Calculated properties

## RbNa2BaH5 [P4/mmm]
DFT-r2SCAN results
magnetic moment per atom: 0.00 μB/atom

## PbThF<sub>8</sub> [P-4]
r²SCAN+rVV10 results
magnetic moment per atom: 0.00 μB/atom

## SmScMg2 [Fm-3m]
DFT-r2SCAN results
remark: 4f moments left out
magnetic moment per atom: 0.00 μB/atom

## 2H-CuScO<sub>2</sub>
DFT-r2SCAN results
magnetic moment per atom: 0.00 μB/atom

## LiAc<sub>2</sub>Ru [Fm-3m]
DFT-r2SCAN results
magnetic moment per atom: 0.00 μB/atom

## ordered Sr<sub>0.5</sub>Ca<sub>0.5</sub>Ni<sub>2</sub> [R-3m]
DFT-r2SCAN results
remark: the magnetic order is undecided
magnetic moment per atom: 0.11 μB/atom

## BaNiGa<sub>3</sub> [I4mm]
DFT-r2SCAN results
magnetic moment per atom: 0.00 μB/atom

## YNi<sub>2</sub>As<sub>2</sub> [P4/nmm]
DFT-r2SCAN results
magnetic moment per atom: 0.00 μB/atom

## columbite TiO<sub>2</sub>
r²SCAN+rVV10 results
magnetic moment per atom: 0.00 μB/atom

## Zr7Pd13 [C2/m]
DFT-r2SCAN results
magnetic moment per atom: 0.00 μB/atom

## Ra2Ir [Fm-3m]
r²SCAN+rVV10 results
magnetic moment per atom: 0.00 μB/atom

## Rb<sub>2</sub>MgCl<sub>4</sub> [I4/mmm]
r²SCAN+rVV10 results
magnetic moment per atom: 0.00 μB/atom

## Pd<sub>3</sub>B [Pnma]
DFT-r2SCAN results
magnetic moment per atom: 0.00 μB/atom

## CsBO<sub>2</sub> [C2]
r²SCAN+rVV10 results
magnetic moment per atom: 0.00 μB/atom

## Li<sub>2</sub>Lu<sub>2</sub>Cu<sub>2</sub>P<sub>3</sub> [R-3m]
DFT-r2SCAN results
magnetic moment per atom: 0.00 μB/atom

## Ba2WMo3P4 [P42/mcm]
DFT-PBE results
magnetic moment per atom: 0.00 μB/atom